Calculated properties

MgSc2CSn (P2/m), Cd substituting for Mg, 1 in 6 | r2SCAN+D3(BJ)-ATM+SOC | density of states within about 0.4 eV of the Fermi energy: 0.178 states/eV per atom
W2CoRh (#1) | PBEsol | density of states within about 0.4 eV of the Fermi energy: 0.817 states/eV per atom
Ca4PdAg (#123), neutral V_Pd, supercell size: 24 atoms | rev-vdW-DF2 | density of states within about 0.4 eV of the Fermi energy: 0.683 states/eV per atom
Cu6Zn6In (C2/m), neutral Zn vacancy (site 1 of 3), 26-atom cell | r2SCAN | density of states within about 0.4 eV of the Fermi energy: 0.260 states/eV per atom
Zr6PdIn (#200), Cd_In, sublattice concentration 1/4 | HSE06 | density of states within about 0.4 eV of the Fermi energy: 0.806 states/eV per atom
LaCuIrGe2 (#119), Rh_Ir, sublattice concentration 1/5 | HSE06 | density of states within about 0.4 eV of the Fermi energy: 0.473 states/eV per atom
Au2InAl3 (#115), Ge_In, sublattice concentration 1/4 | AM05 | density of states within about 0.4 eV of the Fermi energy: 0.284 states/eV per atom
Ge9S9AsSe8, sheet, middle pair | LDA | density of states within about 0.4 eV of the Fermi energy: 0.135 states/eV per atom
Li7Mg5Ni4Ag2 (#8) | N12 | density of states within about 0.4 eV of the Fermi energy: 0.410 states/eV per atom
Pt3Au2Cu4 (#12), neutral Pt_Cu (next to 3 Au, 3 Cu and 6 Pt), supercell size: 36 atoms | PBEsol | density of states within about 0.4 eV of the Fermi energy: 0.522 states/eV per atom
AuCuSn2 (#164), neutral V_Sn (next to 6 Au), supercell size: 36 atoms | HSE03 | density of states within about 0.4 eV of the Fermi energy: 0.328 states/eV per atom
Mo2Mn3Co (R-3m) | SG4 | density of states within about 0.4 eV of the Fermi energy: 1.204 states/eV per atom